Within r²SCAN molecular dynamics, the recoil ejection of W from the surface of pristine tungsten (100) surface (outward impulse perpendicular to the surface on the uppermost W atom with 9 W–W bonds to the slab, recoil energy 8.911 eV, 0 K cell of area 0.80 nm², single simulation) is found to have a vertical rise Δz of W at 17.16 fs of 0.51 Å, a vertical rise Δz of W at 37.05 fs of 1.05 Å, a vertical rise Δz of W at 60.09 fs of 1.58 Å, a vertical rise Δz of W at 82.45 fs of 2.02 Å, a vertical rise Δz of W at 114.15 fs of 2.55 Å and a vertical rise Δz of W at 150.06 fs of 3.05 Å.